| formula | space group | case | functional | remark | result |
|---|---|---|---|---|---|
| Ti3C2Bi | P63/mmc | - | r2SCAN meta-GGA | - | average volume per atom 13.9 Å3/atom |
| ZrSiSb | Pnma | - | r2SCAN meta-GGA | - | average volume per atom 20.6 Å3/atom |
| Sr2NdTaO6 | P21/c | (100) surface | r2SCAN meta-GGA | on (100), with the saddle 0.08 eV below the gas | activation barrier E_a for dissociative adsorption of H2(g) calculated with the r2SCAN functional 0 eV |
| Ni3Al2Si | P4/mmm, tetragonal | - | r2SCAN meta-GGA | - | modulus of rigidity (G) 76 GPa; modulus of elasticity 202 GPa |
| CsLaMgTe2S | Cmc21 | Li on Mg's site | the study of a defect (r2SCAN, along one configuration coordinate) | - | width of the acceptor-related luminescence band at room temperature 0.44 eV; HR factor of the defect 40.1 |
| BeGeN2 | I-42d, tetragonal | interstitial fluorine (F_{i}) | r2SCAN, against HSE06's band edges | - | depth of the donor charge transition level from the CBM 2.68 eV; acceptor level position above E_v 1.78 eV; deepest defect energy level (above the VBM or below the CBM, whichever is closer) 1.78 eV |
| NbMo2O8F | P21/m | - | HSE06+D3 | - | calculated minimum direct band gap 4.53 eV; calculated E_g^SOC 3.72 eV; density ρ 4.74 g/cm³; energy relative to competing phases 65 meV/atom |
| Cd15PbGe8Si8P32 | P2, monoclinic | - | r2SCANh | - | net magnetic moment μ 0.00 μB per atom |